DFT results

With HSE06, we obtain for a Bi$_{Si}$ center in zinc-blende GeSi a distance from the Bi atom to its nearest neighbour, Ge (charge +1) of 2.63 Å and a displacement of the Bi atom from the lattice site (charge +1) of 0.06 Å.